DFT results

Within DFT (PBEsol), an H guest atom in an interstitial hole of the asymmetric 70° (10 6̄ 4̄ 1)/(8 6̄ 2̄ 9̄) grain boundary of A3 (hcp) Ru (site ranked 2 of 112 by stability with a machine-learned interatomic potential (1 = most stable), 0.99 solute atoms/nm²) (remark: not checked against measurements) is found to have a segregation energy from its most stable site in bulk Ru (negative if bound) of -0.35 eV.